First-principles data

According to r2SCAN+D3(BJ)-ATM, ScYSe2O6F2 in Pm (remark: doubtful) has a mean electron mass of 2.11 m_e.

At the r2SCAN level, LaSi2NbO8 in I-4 (remark: doubtful) shows a mean electron mass of 4.43 m_e.